r2SCAN+U gives cubic Pb2CrTaO6 [Fm-3m, #225] a formation energy of -2.28 eV atom⁻¹.
r2SCAN meta-GGA predicts that orthorhombic LuPa2O6 [Immm, #71] has a formation energy of -3.94 eV atom⁻¹.
r2SCAN meta-GGA gives trigonal Fr2NaCrH6 [P-3m1, #164] a formation energy of -0.26 eV atom⁻¹.
r2SCAN meta-GGA predicts that tetragonal Ti2MnRh9 [P4/mmm, #123] has a formation energy of -0.52 eV atom⁻¹.
r2SCAN meta-GGA gives Ta7Mn6 [R-3m] a formation energy of -0.07 eV atom⁻¹.
r2SCAN meta-GGA predicts that monoclinic Ho2Te4O11 [C2/c, #15] has a formation energy of -2.01 eV atom⁻¹.
r2SCAN meta-GGA gives TiTaSi2P2 [P4mm] a formation energy of -0.70 eV atom⁻¹.
r2SCAN meta-GGA predicts that tetragonal Y2AuGe2 [P4/mbm, #127] has a formation energy of -0.88 eV atom⁻¹.
r2SCAN meta-GGA gives orthorhombic KLiPaS3 [Cmcm, #63] a formation energy of -1.78 eV atom⁻¹.
r2SCAN+rVV10 gives Fr2KLaI6 [Fm-3m] a formation energy of -1.71 eV atom⁻¹.
r2SCAN+rVV10 gives orthorhombic C6H7BrClN [Pca2_1, #29] a formation energy of -0.18 eV atom⁻¹.
r2SCAN+rVV10 predicts that La2Bi7O14 [P1] has a formation energy of -1.81 eV atom⁻¹.